First-principles data

* rock salt AlN with Hf on 8.33% of the cation sites and C on 8.33% of the anion sites, stress-free, one quasi-random Al44Hf4C4N44 cell: r2SCAN+rVV10 mean Bader charge of Al 2.53 e, mean Bader charge of Hf 2.31 e, mean Bader charge of N -2.49 e, mean Bader charge of C -2.81 e
* O-deficient, Sr-doped monoclinic ZrO₂ (P21/c), 3.12% of cation sites holding Sr and 1.56% of O sites empty for charge neutrality, Zr₃₁SrO₆₃ SQS supercell, one configuration, matched to the polar phase's (111) plane at +1% biaxial strain, own lowest-energy orientation: r2SCAN+rVV10 volume per cation site 33.76 Å³, mean in-plane stress (positive if tensile) -4.4 GPa
* a-HfO₂ with a surface OH coverage of 6.7 per nm², (cyclopentadienyl)tris(dimethylamido)hafnium adsorbed on a full inhibitor layer of acetylacetone (enol) (bound by Hacac + OH* → C5H7O2* + H2O; 3.3 per nm²), lateral cell area 1.19 nm², under 10 Pa of gas: transition-state theory on HSE06-D3(BJ)//r2SCAN+rVV10 (remark: not checked against measurements; one patch of a glass that a learned potential made; with estimated vibrations) log10 of the equilibrium fractional coverage by the intact molecule, ignoring reactions (250 °C) -8.6
* tetragonal HfAl₃ in I4/mmm, randomly placed Al vacancies, 6.2 point defects per 100 sites of the D0₂₂ lattice, corresponding to 8% of the aluminum sites, atomic motion neglected, mean over crystal directions: LDA + Kubo-Greenwood on PBEsol geometries (remark: not checked against measurements) residual resistivity 110 μΩ cm, residual resistivity per defect concentration 18 μΩ cm per % of sites